First-principles data

Within GGA-PBEsol, As2CdSi (space group R3m) is found to have a volume of 24.6 A^3/atom. Ga2NP (space group P3m1) was studied in GGA-PBEsol, where its volume equals 15.5 A^3/atom.